DFT results

K6Br2Cl3F [No. 12] by r²SCAN+rVV10 => mean Bader charge on potassium atoms 0.85 e, mean Bader charge on bromine atoms -0.82 e, mean Bader charge on chlorine atoms -0.85 e, mean Bader charge on fluorine atoms -0.90 e
SrRh2InSi [P4/nmm] by r2SCAN => mean Bader charge on strontium atoms 1.39 e, mean Bader charge on rhodium atoms -1.04 e, mean Bader charge on indium atoms 0.23 e, mean Bader charge on silicon atoms 0.47 e
CdMn3I8 [No. 166] by r²SCAN+U+rVV10 => mean Bader charge on cadmium atoms 0.90 e, mean Bader charge on manganese atoms 1.22 e, mean Bader charge on iodine atoms -0.57 e
Ba2Mg3Ga2 [C2/m] by r2SCAN => mean Bader charge on barium atoms 1.05 e, mean Bader charge on magnesium atoms 0.91 e, mean Bader charge on gallium atoms -2.42 e
La3AuSiSe7 [P63] by r²SCAN+rVV10 => mean Bader charge on lanthanum atoms 1.86 e, mean Bader charge on gold atoms -0.15 e, mean Bader charge on silicon atoms 2.24 e, mean Bader charge on selenium atoms -1.09 e
IrIn6Bi2 [No. 38] by r²SCAN+rVV10 => mean Bader charge on iridium atoms -1.34 e, mean Bader charge on indium atoms 0.33 e, mean Bader charge on bismuth atoms -0.33 e
Gd3NbO7 [No. 2] by r2SCAN => mean Bader charge on gadolinium atoms 2.17 e, mean Bader charge on niobium atoms 2.90 e, mean Bader charge on oxygen atoms -1.34 e
ZrPt5Si [No. 123] by r2SCAN => mean Bader charge on zirconium atoms 1.98 e, mean Bader charge on platinum atoms -0.69 e, mean Bader charge on silicon atoms 1.47 e
CuZn7 [Fm-3m] by r2SCAN => mean Bader charge on copper atoms -0.16 e, mean Bader charge on zinc atoms 0.02 e
LaCeGeSi [No. 38] by r2SCAN => mean Bader charge on lanthanum atoms 1.27 e, mean Bader charge on cerium atoms 1.23 e, mean Bader charge on germanium atoms -1.25 e, mean Bader charge on silicon atoms -1.25 e
CuGa [No. 191] by r2SCAN => mean Bader charge on copper atoms -0.23 e, mean Bader charge on gallium atoms 0.23 e
Nb5B6 [No. 65] by r2SCAN => mean Bader charge on niobium atoms 1.16 e, mean Bader charge on boron atoms -0.96 e
SrZnMnF6 [No. 149] by r²SCAN+U => mean Bader charge on strontium atoms 1.75 e, mean Bader charge on zinc atoms 1.51 e, mean Bader charge on manganese atoms 1.64 e, mean Bader charge on fluorine atoms -0.82 e
Ba2Pt7Zn12 [P-6] by r2SCAN => mean Bader charge on barium atoms 1.28 e, mean Bader charge on platinum atoms -1.10 e, mean Bader charge on zinc atoms 0.43 e
TlGdSiS4 [No. 4] by r²SCAN+rVV10 => mean Bader charge on thallium atoms 0.70 e, mean Bader charge on gadolinium atoms 1.96 e, mean Bader charge on silicon atoms 2.70 e, mean Bader charge on sulfur atoms -1.34 e
Pr(NH2SO3)3·2H2O [No. 2] by r²SCAN+rVV10 => mean Bader charge on praseodymium atoms 2.43 e, mean Bader charge on nitrogen atoms -1.38 e, mean Bader charge on hydrogen atoms 0.54 e, mean Bader charge on sulfur atoms 3.91 e, mean Bader charge on oxygen atoms -1.40 e
CsBe2Cl5 [No. 5] by r²SCAN+rVV10 => mean Bader charge on cesium atoms 0.89 e, mean Bader charge on beryllium atoms 1.72 e, mean Bader charge on chlorine atoms -0.87 e
C16H16O4S [No. 2] by r²SCAN+rVV10 => mean Bader charge on carbon atoms 0.07 e, mean Bader charge on hydrogen atoms 0.10 e, mean Bader charge on oxygen atoms -1.31 e, mean Bader charge on sulfur atoms 2.59 e
Li2YNpTe4 [P2/m] by r²SCAN+rVV10 => mean Bader charge on lithium atoms 0.91 e, mean Bader charge on yttrium atoms 1.86 e, mean Bader charge on neptunium atoms 1.65 e, mean Bader charge on tellurium atoms -1.33 e
Ca4YAu5 [No. 123] by r2SCAN => mean Bader charge on calcium atoms 1.39 e, mean Bader charge on yttrium atoms 1.75 e, mean Bader charge on gold atoms -1.46 e
TiNb2C2 [No. 15] by r2SCAN => mean Bader charge on titanium atoms 1.51 e, mean Bader charge on niobium atoms 1.23 e, mean Bader charge on carbon atoms -1.98 e
NiPd2Te4 [No. 12] by r2SCAN => mean Bader charge on nickel atoms 0.16 e, mean Bader charge on palladium atoms -0.14 e, mean Bader charge on tellurium atoms 0.03 e
C26H38N4NiO4 [No. 2] by r²SCAN+rVV10 => mean Bader charge on nitrogen atoms -1.16 e, mean Bader charge on hydrogen atoms 0.03 e, mean Bader charge on nickel atoms 1.26 e, mean Bader charge on carbon atoms 0.27 e, mean Bader charge on oxygen atoms -1.19 e
C5H6AgClN4O6 [P-1] by r²SCAN+rVV10 => mean Bader charge on silver atoms 0.64 e, mean Bader charge on carbon atoms 0.91 e, mean Bader charge on oxygen atoms -1.11 e, mean Bader charge on nitrogen atoms -1.07 e, mean Bader charge on hydrogen atoms 0.41 e, mean Bader charge on chlorine atoms 3.30 e
Ca6AgZn [No. 139] by r2SCAN => mean Bader charge on calcium atoms 0.68 e, mean Bader charge on silver atoms -2.05 e, mean Bader charge on zinc atoms -2.00 e
TlNiAlF6 [No. 149] by r²SCAN+U => mean Bader charge on thallium atoms 0.93 e, mean Bader charge on nickel atoms 1.49 e, mean Bader charge on aluminum atoms 2.63 e, mean Bader charge on fluorine atoms -0.84 e
Y12Pd6Al [Im-3] by r2SCAN => mean Bader charge on yttrium atoms 1.27 e, mean Bader charge on palladium atoms -2.01 e, mean Bader charge on aluminum atoms -2.58 e
Ba8Pt3P [No. 166] by r²SCAN+rVV10 => mean Bader charge on barium atoms 0.89 e, mean Bader charge on platinum atoms -1.74 e, mean Bader charge on phosphorus atoms -1.87 e
SrMgCuSi2 [No. 119] by r2SCAN => mean Bader charge on strontium atoms 1.35 e, mean Bader charge on magnesium atoms 1.55 e, mean Bader charge on copper atoms -0.33 e, mean Bader charge on silicon atoms -1.28 e
Cs3K2AgBi2 [No. 166] by r²SCAN+rVV10 => mean Bader charge on cesium atoms 0.65 e, mean Bader charge on potassium atoms 0.72 e, mean Bader charge on silver atoms -0.44 e, mean Bader charge on bismuth atoms -1.48 e
CsScGeCl6 [No. 149] by r²SCAN+rVV10 => mean Bader charge on cesium atoms 0.90 e, mean Bader charge on scandium atoms 2.01 e, mean Bader charge on germanium atoms 1.21 e, mean Bader charge on chlorine atoms -0.69 e
SrNi2P4 [No. 139] by r2SCAN => mean Bader charge on strontium atoms 1.48 e, mean Bader charge on nickel atoms 0.02 e, mean Bader charge on phosphorus atoms -0.38 e